Calculated properties

Within HSE06 with spin-orbit coupling, In4HfC4 (P-3m1) is found to have a signed inversion gap at the HSE06 level (positive if normal, negative if inverted) of 0.33 eV, a bandgap calculated using HSE06 with SOC of 0.00 eV and a topological energy gap from the HSE06 hybrid functional of 0.00 eV.
Within Meep, on r²SCAN with the gap of HSE06, Cu2MgIn2S5 (C2221) is found to have an extinction ratio of the wire grid at 248 nm of 20.6 dB and a 248 nm transmittance as a wire-grid polarizer of 52 %.
Within r²SCAN+rVV10, the (131) surface of K2Te3 (Cmc21) is found to have a surface energy per unit area of 0.33 J m⁻².
ordered SnTe0.8S0.2 (R3m) was studied in HSE06 (remark: without spin-orbit coupling), where its computed bandgap equals 0.17 eV.
PbCa2SiN4 (I-42m) was studied in Boltzmann equation in r²SCAN, where its mean relative phonon linewidth at 300 K (r2SCAN) equals 1.5 %.
Within phonons alone in r²SCAN, at 300 K, InAg8 (I4/mmm) is found to have a r2SCAN electron mean free path at 300 K, including any spin-orbit correction of 25.6 nm and a r2SCAN electron-phonon resistivity at 300 K, SOC-corrected where applicable of 4.21 micro-ohm cm.
Within r2SCAN, the (10-11) facet of NbTa3Li4O12 (R3) is found to have a surface energy per unit area of 1.28 J m⁻².
Within r²SCAN+U, Al3FeSr2O8 (P21) is found to have a density of 3.71 g cm⁻³ and an energy relative to competing phases of 22 meV/atom.
SnTl4Se3 (I4/mcm) was studied in r²SCAN+rVV10, where its volume equals 27.8 Å³ per atom.
The (310) facet of In4Te (I4/m) was studied in r²SCAN+rVV10 (remark: perhaps lowered by a distortion), where its surface energy per unit area equals 0.38 J m⁻².
Within derived from first-order quasi-harmonic phonons in HSE06 (with r²SCAN's k-mesh correction), AlSiCN (Pmn21) is found to have a thermoelastic relaxation strength at 300 K (HSE06) of 1.82 parts per thousand.
chalcopyrite GaCuS2 (I-42d) was studied in r²SCAN+rVV10, where its density equals 4.46 g cm⁻³, its energy relative to competing phases equals -67 meV/atom and its atomization energy per atom equals 4.04 eV/atom. In the lab, it shows a density of 4.35 g/cm³ (gallite, calculated from X-ray cell).